DFT results

Within hybrid DFT (HSE06), tetragonal Hf3PdNi2 (P4/mmm, tetragonal) is found to have a calculated band gap of 0.00 eV.
orthorhombic TaRuCoAl (Pmmm, orthorhombic) was studied in HSEsol, where its calculated band gap equals 0.00 eV.
Within HISS, orthorhombic Sc8Mn3SnN2 (Amm2, orthorhombic) (cell parameters taken from Sc8SnGe3N2) is found to have a calculated band gap of 0.00 eV.
Within hybrid DFT (HSE06), trigonal BaTiRuO6 (P-31m, trigonal) is found to have a calculated band gap of 0.00 eV.
Within HSE12, monoclinic Mo16AgAu (C2/m, monoclinic) is found to have a calculated band gap of 0.00 eV.
In experiments on Al0.40Ga0.60As (alloy, F-43m), the band gap is 1.92 eV (film, 296 K, band-edge photoluminescence peak energy, composition by AES). tetragonal Ga3Al2As5 (I-4m2, tetragonal) was studied in GW (G₀W₀@PBE) (remark: doubtful: the k-mesh, or the interpolation on it, may be too coarse), where its calculated band gap equals 1.80 eV.
trigonal MgLaNi2Ga2 (P-3m1, trigonal) ((0001)-plane biaxial strain: +1.6%) was studied in DFT (r2SCAN), where its calculated band gap equals 0.00 eV.
Within hybrid DFT (HSE06), orthorhombic HgZn4S3Se2 (Imm2, orthorhombic) ((100)-plane biaxial strain: -1.2%) is found to have a calculated band gap of 2.09 eV.